Simulation summary

formula & symmetry & theory & result \\
\hline
Li2CuSn2 & #141 & r²SCAN & interband ε2 (3 eV) 21; interband ε2 (5 eV) 6.1 \\
Ta6NbPd & #65 & r²SCAN & interband ε2 (0.5 eV) 133; interband ε2 (0.75 eV) 90; interband ε2 (1 eV) 67; interband ε2 (1.25 eV) 51; interband ε2 (1.5 eV) 36; interband ε2 (2 eV) 23 \\
CaTi2Ir2 & #139 & r²SCAN & interband ε2 (3 eV) 12; interband ε2 (5 eV) 14 \\
Mg2Pd3Sb2 & R3m & r²SCAN & interband ε2 (3 eV) 11; interband ε2 (5 eV) 6.8 \\
Ti2MnFe & #123 & r²SCAN & interband ε2 (3 eV) 25; interband ε2 (5 eV) 13 \\
BaAu2InSe4 & I222 & r2SCAN+rVV10 & interband ε2 (0.5 eV) 6.2; interband ε2 (0.75 eV) 8.2; interband ε2 (1 eV) 7.3; interband ε2 (1.25 eV) 3.8; interband ε2 (1.5 eV) 3.1; interband ε2 (2 eV) 1.9 \\
Zr3AuIn2 & P4/mmm & r²SCAN & interband ε2 (3 eV) 15; interband ε2 (5 eV) 12 \\
Lu2Au2Sn & #136 & r²SCAN & interband ε2 (3 eV) 14; interband ε2 (5 eV) 5.5 \\
Fe3Ge & #221 & r²SCAN & interband ε2 (3 eV) 11; interband ε2 (5 eV) 8.1 \\
CaPd4P2 & #65 & r²SCAN & interband ε2 (3 eV) 10; interband ε2 (5 eV) 4.3 \\
Y4PNSe2 & P2/m & r²SCAN & interband ε2 (0.5 eV) 22; interband ε2 (0.75 eV) 15; interband ε2 (1 eV) 7.3; interband ε2 (1.25 eV) 7.0; interband ε2 (1.5 eV) 6.6; interband ε2 (2 eV) 3.2 \\
In2SnBi & #123 & r2SCAN+rVV10 & interband ε2 (0.5 eV) 99; interband ε2 (0.75 eV) 46; interband ε2 (1 eV) 42; interband ε2 (1.25 eV) 37; interband ε2 (1.5 eV) 36; interband ε2 (2 eV) 27 \\
InSn2Se3 & #139 & r2SCAN+rVV10 & interband ε2 (3 eV) 19; interband ε2 (5 eV) 5.1 \\
CaRu2Sb2 & #139 & r²SCAN & interband ε2 (3 eV) 6.6; interband ε2 (5 eV) 7.4 \\
Ce3Al & #221 & r²SCAN & interband ε2 (3 eV) 12; interband ε2 (5 eV) 7.7 \\
Zr2TiIr9 & #123 & r²SCAN & interband ε2 (0.5 eV) 55; interband ε2 (0.75 eV) 32; interband ε2 (1 eV) 33; interband ε2 (1.25 eV) 43; interband ε2 (1.5 eV) 24; interband ε2 (2 eV) 21 \\